DFT results

## HCO* on O-precovered Ru(0001), 11.8 O nm⁻², 1.02 nm² cell
rev-vdW-DF2 results
Bader charge on the adsorbate (net): -0.32 e
adsorption-induced work function shift Δφ: -0.16 eV
wavenumber of the stiffest harmonic adsorbate mode: 2919 1/cm

## adsorbed CH3O on Ir(111) with preadsorbed CO at 3.9 per nm², 1.03 nm² cell
rev-vdW-DF2 results
Bader charge on the adsorbate (net): -0.37 e
adsorption-induced work function shift Δφ: -0.37 eV
wavenumber of the stiffest harmonic adsorbate mode: 3011 1/cm

## C2 adsorbed on Mo(321) precovered with 18.9 O per nm², 1.11 nm² cell
rev-vdW-DF2 results
remark: the surface itself rearranges; the layer rearranges into a higher form than its reference, and a lower one may exist; an adsorbed state may be short-lived; the layer has a lower arrangement that the search missed; may include a further rebuilding of the surface
Bader charge on the adsorbate (net): -1.37 e
adsorption-induced work function shift Δφ: -0.15 eV
wavenumber of the stiffest harmonic adsorbate mode: 1388 1/cm

## RhCl(PF3)* on Rh(100)
rev-vdW-DF2 results
Bader charge on the adsorbate (net): -0.31 e
change in work function due to adsorption of one adsorbate per 1.16 nm²: 0.21 eV
wavenumber of the stiffest harmonic adsorbate mode: 814 1/cm

## CH3CHCCHCCHCH adsorbed on Co/Si-terminated CoSi2(110)
rev-vdW-DF2 results
Bader charge on the adsorbate (net): -2.30 e
change in work function due to adsorption of one adsorbate per 1.21 nm²: -0.67 eV
wavenumber of the stiffest harmonic adsorbate mode: 3044 1/cm